Crystal	Case	Theory	Result
isolated neutral C–Ne diatomic system	spin treatment: unrestricted, state: lowest found	scalar-relativistic r²SCAN	⟨S**2⟩ at r = 0.07 Å 2.01; ⟨S**2⟩ at r = 0.1 Å 2.02; ⟨S**2⟩ at r = 0.125 Å 2.02; ⟨S**2⟩ at r = 0.15 Å 2.03; ⟨S**2⟩ at r = 0.2 Å 2.04; ⟨S**2⟩ at r = 0.25 Å 2.32
isolated neutral Lu–W diatomic system	spin treatment: unrestricted, state: lowest found	scalar-relativistic r²SCAN	⟨S**2⟩ at r = 0.9 Å 0.75; ⟨S**2⟩ at r = 1 Å 0.75; ⟨S**2⟩ at r = 1.1 Å 0.75; ⟨S**2⟩ at r = 1.2 Å 0.76; ⟨S**2⟩ at r = 1.3 Å 0.76; ⟨S**2⟩ at r = 1.4 Å 0.76
isolated neutral Br–Rh diatomic system	spin treatment: unrestricted, state: lowest found	scalar-relativistic r²SCAN	⟨S**2⟩ at r = 1.5 Å 2.01; ⟨S**2⟩ at r = 1.6 Å 2.01; ⟨S**2⟩ at r = 1.8 Å 2.01; ⟨S**2⟩ at r = 2 Å 2.01; ⟨S**2⟩ at r = 2.2 Å 2.01
an isolated pair of neutral Co and Pt atoms	lowest electronic state found, spin-unrestricted	scalar-relativistic r²SCAN	⟨S**2⟩ at r = 0.35 Å 0.75; ⟨S**2⟩ at r = 0.4 Å 0.76; ⟨S**2⟩ at r = 0.45 Å 0.76; ⟨S**2⟩ at r = 0.5 Å 0.76; ⟨S**2⟩ at r = 0.6 Å 1.11; ⟨S**2⟩ at r = 0.7 Å 3.76
isolated neutral Ga–Re diatomic system	spin treatment: unrestricted, state: lowest found	scalar-relativistic r²SCAN	⟨S**2⟩ at r = 0.35 Å 0.00; ⟨S**2⟩ at r = 0.4 Å 0.00; ⟨S**2⟩ at r = 0.45 Å 0.00; ⟨S**2⟩ at r = 0.5 Å 0.00; ⟨S**2⟩ at r = 0.6 Å 0.00; ⟨S**2⟩ at r = 0.7 Å 0.00
isolated neutral O–Os diatomic system	spin treatment: unrestricted, state: lowest found	scalar-relativistic r²SCAN	⟨S**2⟩ at r = 0.2 Å 2.02; ⟨S**2⟩ at r = 0.25 Å 2.02; ⟨S**2⟩ at r = 0.3 Å 2.04; ⟨S**2⟩ at r = 0.35 Å 2.03; ⟨S**2⟩ at r = 0.4 Å 2.02; ⟨S**2⟩ at r = 0.45 Å 2.02
isolated In⁰–In⁰ atom pair	spin treatment: unrestricted, state: lowest found	scalar-relativistic r²SCAN	⟨S**2⟩ at r = 0.8 Å 0.00; ⟨S**2⟩ at r = 0.9 Å 0.00; ⟨S**2⟩ at r = 1 Å 0.00; ⟨S**2⟩ at r = 1.1 Å 1.02; ⟨S**2⟩ at r = 1.2 Å 2.01; ⟨S**2⟩ at r = 1.3 Å 2.01
an isolated pair of neutral Ca and Kr atoms	lowest electronic state found, spin-unrestricted	scalar-relativistic r²SCAN	⟨S**2⟩ at r = 3.25 Å 0.00; ⟨S**2⟩ at r = 3.5 Å 0.00; ⟨S**2⟩ at r = 3.75 Å 0.00; ⟨S**2⟩ at r = 4 Å 0.00
an isolated pair of neutral Rb and Os atoms	lowest electronic state found, spin-unrestricted	scalar-relativistic r²SCAN	⟨S**2⟩ at r = 0.35 Å 3.80; ⟨S**2⟩ at r = 0.4 Å 0.76; ⟨S**2⟩ at r = 0.45 Å 0.75; ⟨S**2⟩ at r = 0.5 Å 0.76; ⟨S**2⟩ at r = 0.6 Å 0.76; ⟨S**2⟩ at r = 0.7 Å 0.75
isolated neutral P–Sr diatomic system	spin treatment: unrestricted, state: lowest found	scalar-relativistic r²SCAN	⟨S**2⟩ at r = 0.5 Å 3.76; ⟨S**2⟩ at r = 0.6 Å 0.75; ⟨S**2⟩ at r = 0.7 Å 3.76; ⟨S**2⟩ at r = 0.8 Å 3.76; ⟨S**2⟩ at r = 0.9 Å 0.75; ⟨S**2⟩ at r = 1 Å 0.75
an isolated pair of neutral Rb and Pt atoms	lowest electronic state found, spin-unrestricted	scalar-relativistic r²SCAN	⟨S**2⟩ at r = 1.4 Å 0.76; ⟨S**2⟩ at r = 1.5 Å 0.76; ⟨S**2⟩ at r = 1.6 Å 0.76; ⟨S**2⟩ at r = 1.8 Å 0.76; ⟨S**2⟩ at r = 2 Å 0.76; ⟨S**2⟩ at r = 2.2 Å 0.75
isolated neutral Y–Mo diatomic system	spin treatment: unrestricted, state: lowest found	scalar-relativistic r²SCAN	⟨S**2⟩ at r = 2.2 Å 4.17
isolated neutral Cl–Ar diatomic system	spin treatment: unrestricted, state: lowest found	scalar-relativistic r²SCAN	⟨S**2⟩ at r = 0.45 Å 0.75; ⟨S**2⟩ at r = 0.5 Å 0.75; ⟨S**2⟩ at r = 0.6 Å 0.75; ⟨S**2⟩ at r = 0.7 Å 3.76; ⟨S**2⟩ at r = 0.8 Å 0.75; ⟨S**2⟩ at r = 0.9 Å 0.75
an isolated pair of neutral N and Cs atoms	lowest electronic state found, spin-unrestricted	scalar-relativistic r²SCAN	⟨S**2⟩ at r = 0.2 Å 2.00; ⟨S**2⟩ at r = 0.25 Å 2.00; ⟨S**2⟩ at r = 0.3 Å 0.00; ⟨S**2⟩ at r = 0.35 Å 0.00; ⟨S**2⟩ at r = 0.4 Å 0.00; ⟨S**2⟩ at r = 0.45 Å 0.00
isolated neutral Rb–Mo diatomic system	spin treatment: unrestricted, state: lowest found	scalar-relativistic r²SCAN	⟨S**2⟩ at r = 1.4 Å 3.76; ⟨S**2⟩ at r = 1.5 Å 3.76; ⟨S**2⟩ at r = 1.6 Å 3.77; ⟨S**2⟩ at r = 1.8 Å 3.79; ⟨S**2⟩ at r = 2 Å 8.81; ⟨S**2⟩ at r = 2.2 Å 8.85
isolated neutral F–I diatomic system	spin treatment: unrestricted, state: lowest found	scalar-relativistic r²SCAN	⟨S**2⟩ at r = 0.5 Å 0.00; ⟨S**2⟩ at r = 0.6 Å 0.00; ⟨S**2⟩ at r = 0.7 Å 0.00; ⟨S**2⟩ at r = 0.8 Å 0.00; ⟨S**2⟩ at r = 0.9 Å 0.00; ⟨S**2⟩ at r = 1 Å 0.00
an isolated pair of neutral N and Ga atoms	lowest electronic state found, spin-unrestricted	scalar-relativistic r²SCAN	⟨S**2⟩ at r = 0.9 Å 0.00; ⟨S**2⟩ at r = 1 Å 0.00; ⟨S**2⟩ at r = 1.1 Å 0.00; ⟨S**2⟩ at r = 1.2 Å 0.00; ⟨S**2⟩ at r = 1.3 Å 0.00; ⟨S**2⟩ at r = 1.4 Å 0.07
isolated neutral Cl–Ti diatomic system	spin treatment: unrestricted, state: lowest found	scalar-relativistic r²SCAN	⟨S**2⟩ at r = 1.1 Å 8.75; ⟨S**2⟩ at r = 1.2 Å 0.75; ⟨S**2⟩ at r = 1.3 Å 0.76; ⟨S**2⟩ at r = 1.4 Å 0.76; ⟨S**2⟩ at r = 1.5 Å 0.77; ⟨S**2⟩ at r = 1.6 Å 0.79
isolated neutral Na–Os diatomic system	spin treatment: unrestricted, state: lowest found	scalar-relativistic r²SCAN	⟨S**2⟩ at r = 0.25 Å 0.76; ⟨S**2⟩ at r = 0.3 Å 0.76; ⟨S**2⟩ at r = 0.35 Å 0.76; ⟨S**2⟩ at r = 0.4 Å 0.76; ⟨S**2⟩ at r = 0.45 Å 0.76; ⟨S**2⟩ at r = 0.5 Å 0.78
isolated neutral Ge–In diatomic system	spin treatment: unrestricted, state: lowest found	scalar-relativistic r²SCAN	⟨S**2⟩ at r = 1.4 Å 0.76; ⟨S**2⟩ at r = 1.5 Å 0.76; ⟨S**2⟩ at r = 1.6 Å 0.76; ⟨S**2⟩ at r = 1.8 Å 0.76; ⟨S**2⟩ at r = 2 Å 3.75; ⟨S**2⟩ at r = 2.2 Å 3.75
isolated neutral Ar–Hf diatomic system	spin treatment: unrestricted, state: lowest found	scalar-relativistic r²SCAN	⟨S**2⟩ at r = 3.5 Å 2.02
isolated neutral Ti–Zn diatomic system	spin treatment: unrestricted, state: lowest found	scalar-relativistic r²SCAN	⟨S**2⟩ at r = 1.1 Å 6.03; ⟨S**2⟩ at r = 1.2 Å 6.03; ⟨S**2⟩ at r = 1.3 Å 6.03; ⟨S**2⟩ at r = 1.4 Å 6.01; ⟨S**2⟩ at r = 1.5 Å 6.01; ⟨S**2⟩ at r = 1.6 Å 6.01
isolated neutral Co–Pd diatomic system	spin treatment: unrestricted, state: lowest found	scalar-relativistic r²SCAN	⟨S**2⟩ at r = 1.3 Å 3.76; ⟨S**2⟩ at r = 1.4 Å 3.76; ⟨S**2⟩ at r = 1.5 Å 3.76; ⟨S**2⟩ at r = 1.6 Å 3.77; ⟨S**2⟩ at r = 1.8 Å 3.77; ⟨S**2⟩ at r = 2 Å 3.78
isolated Os⁰–Os⁰ atom pair	spin treatment: unrestricted, state: lowest found	scalar-relativistic r²SCAN	⟨S**2⟩ at r = 0.45 Å 2.01; ⟨S**2⟩ at r = 0.5 Å 2.00; ⟨S**2⟩ at r = 0.6 Å 2.01; ⟨S**2⟩ at r = 0.7 Å 12; ⟨S**2⟩ at r = 0.8 Å 12; ⟨S**2⟩ at r = 0.9 Å 12
isolated neutral Sc–La diatomic system	spin treatment: unrestricted, state: lowest found	scalar-relativistic r²SCAN	⟨S**2⟩ at r = 2.2 Å 0.00; ⟨S**2⟩ at r = 2.4 Å 6.19
isolated neutral Zn–Nb diatomic system	spin treatment: unrestricted, state: lowest found	scalar-relativistic r²SCAN	⟨S**2⟩ at r = 0.3 Å 3.75; ⟨S**2⟩ at r = 0.35 Å 3.75; ⟨S**2⟩ at r = 0.4 Å 3.75; ⟨S**2⟩ at r = 0.45 Å 0.76; ⟨S**2⟩ at r = 0.5 Å 0.76; ⟨S**2⟩ at r = 0.6 Å 3.77
isolated neutral Sn–I diatomic system	spin treatment: unrestricted, state: lowest found	scalar-relativistic r²SCAN	⟨S**2⟩ at r = 2.4 Å 0.76
isolated neutral B–Au diatomic system	spin treatment: unrestricted, state: lowest found	scalar-relativistic r²SCAN	⟨S**2⟩ at r = 0.5 Å 2.02; ⟨S**2⟩ at r = 0.6 Å 2.04; ⟨S**2⟩ at r = 0.7 Å 0.00; ⟨S**2⟩ at r = 0.8 Å 0.00; ⟨S**2⟩ at r = 0.9 Å 0.00; ⟨S**2⟩ at r = 1 Å 0.00
isolated Si⁰–Si⁰ atom pair	spin treatment: unrestricted, state: lowest found	scalar-relativistic r²SCAN	⟨S**2⟩ at r = 0.125 Å 1.00; ⟨S**2⟩ at r = 0.15 Å 2.00; ⟨S**2⟩ at r = 0.2 Å 2.01; ⟨S**2⟩ at r = 0.25 Å 2.01; ⟨S**2⟩ at r = 0.3 Å 2.31; ⟨S**2⟩ at r = 0.35 Å 2.74
isolated neutral Be–Zr diatomic system	spin treatment: unrestricted, state: lowest found	scalar-relativistic r²SCAN	⟨S**2⟩ at r = 0.35 Å 2.00; ⟨S**2⟩ at r = 0.4 Å 2.00; ⟨S**2⟩ at r = 0.45 Å 0.00; ⟨S**2⟩ at r = 0.5 Å 0.00; ⟨S**2⟩ at r = 0.6 Å 0.00; ⟨S**2⟩ at r = 0.7 Å 0.00
isolated neutral Li–Na diatomic system	spin treatment: unrestricted, state: lowest found	scalar-relativistic r²SCAN	⟨S**2⟩ at r = 0.05 Å 2.01; ⟨S**2⟩ at r = 0.07 Å 2.01; ⟨S**2⟩ at r = 0.1 Å 0.00; ⟨S**2⟩ at r = 0.125 Å 0.00; ⟨S**2⟩ at r = 0.15 Å 0.00; ⟨S**2⟩ at r = 0.2 Å 2.00
an isolated pair of neutral Mg and Al atoms	lowest electronic state found, spin-unrestricted	scalar-relativistic r²SCAN	⟨S**2⟩ at r = 0.1 Å 0.75; ⟨S**2⟩ at r = 0.125 Å 0.75; ⟨S**2⟩ at r = 0.15 Å 0.75; ⟨S**2⟩ at r = 0.2 Å 0.75; ⟨S**2⟩ at r = 0.25 Å 0.76; ⟨S**2⟩ at r = 0.3 Å 0.76